First-principles data

the Wannier-Mott model (on r2SCAN's masses and permittivity) run on Sn₂TiO₄ (P4₂/mbc) (remark: by the Wannier-Mott model) finished: theoretical electron–hole binding energy counted in the optical gap E_opt = 0.19 eV
the Wannier-Mott model (on r2SCAN's masses and permittivity) run on Zn₇MgSe₈ (C2) (remark: by the Wannier-Mott model) finished: theoretical electron–hole binding energy counted in the optical gap E_opt = 0.04 eV
the Wannier-Mott model (on r2SCAN's masses and permittivity) run on ZnMg₃Se₄ (I-42m) (remark: by the Wannier-Mott model) finished: theoretical electron–hole binding energy counted in the optical gap E_opt = 0.09 eV
the Wannier-Mott model (on r2SCAN's masses and permittivity) run on AlGa₃N₄ (Pm) (remark: by the Wannier-Mott model) finished: theoretical electron–hole binding energy counted in the optical gap E_opt = 0.08 eV
the Wannier-Mott model (on r2SCAN's masses and permittivity) run on MgAl2GeN4 (Pmn21) (remark: by the Wannier-Mott model) finished: theoretical electron–hole binding energy counted in the optical gap E_opt = 0.14 eV
the Wannier-Mott model (on r2SCAN's masses and permittivity) run on wurtzite MgSe (P6₃mc) (remark: by the Wannier-Mott model) finished: theoretical electron–hole binding energy counted in the optical gap E_opt = 0.12 eV
the Wannier-Mott model (on r2SCAN's masses and permittivity) run on Bi₃AsTe₆ (R3m) (remark: by the Wannier-Mott model) finished: theoretical electron–hole binding energy counted in the optical gap E_opt = 0.00 eV
the Wannier-Mott model (on r2SCAN's masses and permittivity) run on Zn2SnSiN4 (Pmn21) (remark: by the Wannier-Mott model) finished: theoretical electron–hole binding energy counted in the optical gap E_opt = 0.08 eV
the Wannier-Mott model (on r2SCAN's masses and permittivity) run on CuPt-ordered GaInP₂ (R3m) (remark: by the Wannier-Mott model) finished: theoretical electron–hole binding energy counted in the optical gap E_opt = 0.01 eV
the Wannier-Mott model (on r2SCAN's masses and permittivity) run on MgZn2Se3 (Cc) (remark: by the Wannier-Mott model) finished: theoretical electron–hole binding energy counted in the optical gap E_opt = 0.05 eV